NaMnF4 (C2/m, #12) / r2SCAN+rVV10 (remark: the magnetic order is undecided) / energy of the lowest non-ferromagnetic order relative to the ferromagnetic state 0.0 meV per magnetic atom
Ba2Co2O5 (C2/c) / r2SCAN+U / energy of the lowest non-ferromagnetic order relative to the ferromagnetic state -268 meV per magnetic atom
Hf3Zr2CoSb3 (P63/mcm, #193) / r2SCAN+rVV10 / energy of the lowest non-ferromagnetic order relative to the ferromagnetic state -25 meV per magnetic atom
LaCrC2 (Amm2, #38) / r2SCAN / energy of the lowest non-ferromagnetic order relative to the ferromagnetic state -31 meV per magnetic atom
LiMnCuGe (F-43m, #216) / r2SCAN / energy of the lowest non-ferromagnetic order relative to the ferromagnetic state -144 meV per magnetic atom